[HSEsol] W₃MoGe₂Si₆ (space group C2/m), neutral missing silicon atom (next to 3 Ge, 2 Si and 5 W), 36-atom cell: electronic DOS in a window of about ±0.4 eV centered on the Fermi energy = 0.256 states/eV per atom
[AM05] Rh (space group Fm-3m), Ni substituting for Rh, 1 in 27: electronic DOS in a window of about ±0.4 eV centered on the Fermi energy = 1.466 states/eV per atom
[DFT (r2SCAN)] Hf₄Sb₂AsP (space group P3̄m1), (112̄0)-oriented surface, 3.8 Å film: electronic DOS in a window of about ±0.2 eV centered on the Fermi energy = 0.516 states/eV per atom
[B1WC] Ge (germanium) (space group P4₃2₁2), substitutional rhenium (site 1 of 2), 1 in 48 (remark: doubtful): calculated max. energy gap near EF = 0.634 eV, calculated electronic gap between occupied and empty levels = 0.634 eV
[hybrid DFT (HSE06)] In4Ga3AlSb8 (space group Cm), neutral In-on-Ga antisite (site 3 of 3), 32-atom cell: calculated max. energy gap near EF = 0.400 eV, calculated electronic gap between occupied and empty levels = 0.400 eV
[DFT (r2SCAN)] Ti2Ni (space group Fd-3m), W substituting for Ti (6-fold site), 1 in 16: electronic DOS in a window of about ±0.4 eV centered on the Fermi energy = 1.278 states/eV per atom
[MACE-MPA-0 (machine-learned potential)] intermetallic NiCu₄Al₂ (space group R3m): shear modulus (VRH average) = 47.61 GPa, Young's modulus (Voigt–Reuss–Hill average) = 126.6 GPa, elastic stiffness c11 = 190.6 GPa, elastic stiffness c12 = 86.22 GPa, elastic stiffness c13 = 79.98 GPa, elastic stiffness c33 = 248.6 GPa
[mBEEF] ScSbO4 (space group I41md), Sn substituting for Sb, 1 in 4 (remark: doubtful: it includes the strain energy of another functional's geometry): substitutional energy = 1.3 eV
[DFT (r2SCAN)] intermetallic Ir₄Ni (space group I4/m), (100)-oriented surface, 11.9 Å film: electronic DOS in a window of about ±0.2 eV centered on the Fermi energy = 1.201 states/eV per atom
[hybrid DFT (HSE06)] barium nickel germanide BaNi₂Ge (space group R3̄m), (112̄0)-oriented surface, 8.2 Å film: calculated VBM–CBM gap = 0.0 eV
[DFT (LDA)] ordered Cd₀.₂Zn₀.₈S (space group Imm2), (100)-oriented surface, 5.8 Å film (remark: doubtful: it includes the strain energy of another functional's geometry): surface energy = 0.7 J m-2
[DFT (r2SCAN)] ordered In₀.₆Ga₀.₄N (space group R3m), neutral nitrogen self-interstitial, 30-atom cell (remark: doubtful: the moment doesn't fit the electron count, so bands are partly filled on this k-mesh): total magnetic moment per cell = 1.125 Bohr magnetons, largest local spin magnetic moment μ_spin = 0.337 Bohr magnetons
[DFT (r2SCAN)] palladium cobalt nickel silicide Pd₂Co₂Ni₂Si₃ (space group Amm2): mean Si–neighbor distance (9 nearest neighbors) = 2.406 Å
[DFT (PBEsol)] intermetallic Ta₃W (space group P4/mmm) (remark: doubtful): mixing energy relative to W and Ta in the Im3̄m structure = -42.60 meV per atom
[DFT (PBEsol)] intermetallic Zr₆AuAg (space group I4/mmm), (100)-oriented surface, 9.0 Å film: work function = 3.9 eV
[DFT (PBEsol)] Au7Al3 (space group P63mc), In substituting for Al, 1 in 12: electronic DOS in a window of about ±0.4 eV centered on the Fermi energy = 0.280 states/eV per atom